First-principles data

At the harmonic transition-state theory on RPBE//rev-vdW-DF2 level, the reaction H2* → 2 H* on Al-terminated γ-TiAl(110) precovered with 11.0 Cl per nm² (1.37 nm² cell) (remark: the surface itself rearranges; the layer rearranges into a lower form than its reference; the layer has a lower arrangement that the search missed; the barrier may be too high, as the path starts above the reactants' lowest state; counts from the reactant's rearranged layer; the top may be too high, as its layer is in a higher form than the reactant's; may include a further rebuilding of the surface; the layer is metastable; the saddle is mainly another motion than the bond's breaking) shows a log10 of the forward rate constant in s⁻¹ (200 °C) of -9.9, a log10 of the forward rate constant in s⁻¹ (300 °C) of -6.3 and a log10 of the forward rate constant in s⁻¹ (400 °C) of -3.9.

According to harmonic transition-state theory on rev-vdW-DF2, the reaction Ta((CH3)3CN)(N(CH3)2)N* + H* → Ta((CH3)3CN)N* + HN(CH3)2* on N-terminated ε-TaN(10-11) (remark: this method missed its lab check on barriers; the saddle is only one stage's, and another may be higher; DFT didn't follow the whole path) has a log10 of the forward rate constant in s⁻¹ (200 °C, per site at unit coverages) of -12.7, a log10 of the forward rate constant in s⁻¹ (300 °C, per site at unit coverages) of -8.0, a log10 of the forward rate constant in s⁻¹ (400 °C, per site at unit coverages) of -4.7 and a log10 of the backward rate constant in s⁻¹ (300 °C, per site at unit coverages) of 1.7.

At the harmonic transition-state theory on rev-vdW-DF2 level, I loss from adsorbed SiH₂I₂ to give SiH₂I* and I* on the Ni/Si termination of NiSi(111) after preadsorption of 8.6 CO/nm² (cell cross-section 1.16 nm^2) (remark: this method missed its lab check on clean surfaces' barriers; the surface itself rearranges; it may split as it lands; the layer rearranges into a higher form than its reference, and a lower one may exist) shows a log10 of the forward rate constant in s⁻¹ (200 °C) of -8.7, a log10 of the forward rate constant in s⁻¹ (300 °C) of -5.0 and a log10 of the forward rate constant in s⁻¹ (400 °C) of -2.4.

According to harmonic transition-state theory on optB88-vdW//rev-vdW-DF2, surface decomposition of HCO* to CH* + O* on the Al termination of NiAl(100) (remark: the same calculation in rev-vdW-DF2 missed its lab check on barriers) has a log10 of the forward rate constant in s⁻¹ (200 °C) of 9.6, a log10 of the forward rate constant in s⁻¹ (300 °C) of 10.3, a log10 of the forward rate constant in s⁻¹ (400 °C) of 10.7 and a log10 of the backward rate constant in s⁻¹ (300 °C, per site at unit coverages) of -0.2.

According to harmonic transition-state theory on rev-vdW-DF2, the reaction HCOOH* → HCO* + OH* on Rh(111) precovered with 1.9 (EtCp) per nm² (1.57 nm² cell) (remark: this method missed its lab check on clean surfaces' barriers) has a log10 of the forward rate constant in s⁻¹ (200 °C) of 8.4, a log10 of the forward rate constant in s⁻¹ (300 °C) of 9.1, a log10 of the forward rate constant in s⁻¹ (400 °C) of 9.6 and a log10 of the backward rate constant in s⁻¹ (300 °C, per site at unit coverages) of 7.2.

According to harmonic transition-state theory on RPBE//rev-vdW-DF2, Zr(CH₃CH(CH₂)CH₃)F₃_ads → ZrF₃_ads + CH₃CH(CH₂)CH₃_ads on Al-terminated D023-ZrAl₃(110) has a log10 of the forward rate constant in s⁻¹ (200 °C) of 2.2, a log10 of the forward rate constant in s⁻¹ (300 °C) of 4.1, a log10 of the forward rate constant in s⁻¹ (400 °C) of 5.5 and a log10 of the backward rate constant in s⁻¹ (300 °C, per site at unit coverages) of 4.3.

At the harmonic transition-state theory on rev-vdW-DF2 level, HCHO(ads) → HCO(ads) + H(ads) on Ru(0001) at a F precoverage of 11.8 nm⁻² (cell cross-section 1.02 nm^2) (remark: this method missed its lab check on clean surfaces' barriers; the barrier may be far too high, as the path may not begin at the reactant's lowest pose) shows a log10 of the forward rate constant in s⁻¹ (200 °C) of 3.3, a log10 of the forward rate constant in s⁻¹ (300 °C) of 5.1, a log10 of the forward rate constant in s⁻¹ (400 °C) of 6.3 and a log10 of the backward rate constant in s⁻¹ (300 °C, per site at unit coverages) of 12.4.

At the harmonic transition-state theory on RPBE//rev-vdW-DF2 level, the reaction Si2H6* → 2 SiH3* on Si-terminated TaSi2(10-12) precovered with 11.8 Si per nm² (1.53 nm² cell) (remark: the reactant is unbound in this method, so this means little) shows a log10 of the forward rate constant in s⁻¹ (200 °C) of -1.2, a log10 of the forward rate constant in s⁻¹ (300 °C) of 1.1 and a log10 of the forward rate constant in s⁻¹ (400 °C) of 2.6.